[r2SCAN+rVV10] monoclinic Ce2Sm2C2I2Br3 (space group C2/m, No. 12): Ce site magnetic moment without the 4f moments on Sm = 0.99 Bohr magnetons